Calculated properties

Crystal  Symmetry  System  Theory  Remark  Result
Ca2Pd2Bi  P4/mbm  -  LDA (VWN)  -  N(E) within ~0.2 eV of EF 0.422 states/eV per atom
monoclinic In2AlF6(010) surface  C2/m, monoclinic  7.2 Å film  PBEsol  -  N(E) within ~0.2 eV of EF 0.061 states/eV per atom
Ti3Sb  Pm-3m  -  r2SCAN  -  N(E) within ~0.2 eV of EF 1.309 states/eV per atom; ⟨vF⟩ 2.415 10⁵ m/s
tetragonal TaNbIn(100) surface  I4mm, tetragonal  6.9 Å film  N12  -  N(E) within ~0.2 eV of EF 1.148 states/eV per atom
V4N3  -  (100) slab, about 8 Å thick  HSE06  -  N(E) within ~0.2 eV of EF 0.414 states/eV per atom
trigonal BaMoSbO6(11-20) surface  P312, trigonal  5.4 Å film  PBEsol  doubtful  N(E) within ~0.2 eV of EF 0.063 states/eV per atom
monoclinic Fe2Zr2CSi2(100) surface  C2/m, monoclinic  11.9 Å film  PBEsol  -  N(E) within ~0.2 eV of EF 0.640 states/eV per atom; spin polarization around the Fermi energy -3.64 %; maximum local spin moment 1.651 Bohr magnetons
Au2Ga5  -  (001) slab, about 10 Å thick (on the ordered crystal's own axes), with Ag for the outermost Au  LDA  -  N(E) within ~0.2 eV of EF 0.351 states/eV per atom
TiTaMoIr  F-43m  (110) surface, 6.6 Å film  r2SCAN+SOC  -  N(E) within ~0.2 eV of EF 0.799 states/eV per atom
Ag2Te3  Immm  -  MS-B86bl  -  N(E) within ~0.2 eV of EF 0.276 states/eV per atom
Ru2PtAl3  -  (101) slab, about 11 Å thick ({310} on the underlying cubic axes), with Si for the outermost Al  r2SCAN  -  N(E) within ~0.2 eV of EF 0.461 states/eV per atom
MgVCo2  P4/mmm  (110) surface, 4.0 Å film  r2SCAN+rVV10  doubtful  N(E) within ~0.2 eV of EF 0.624 states/eV per atom; spin polarization around the Fermi energy 9.82 %; maximum local spin moment 1.439 Bohr magnetons
tetragonal CoPt4  I4/m, tetragonal  -  PBEsol+SOC  -  N(E) within ~0.2 eV of EF 1.299 states/eV per atom; maximum local spin moment 1.914 Bohr magnetons; maximum absolute site-resolved orbital moment m_orb 0.036 Bohr magnetons
ZrCu2Ga  P63/mmc  (10-10) surface, 3.6 Å film  SG4  -  N(E) within ~0.2 eV of EF 0.911 states/eV per atom
orthorhombic Sr3AgIn  Cmcm, orthorhombic  -  r2SCAN  -  N(E) within ~0.2 eV of EF 0.817 states/eV per atom
Ta3WMo2  Cmmm  (100) surface, 11.5 Å film  r2SCAN  -  N(E) within ~0.2 eV of EF 0.749 states/eV per atom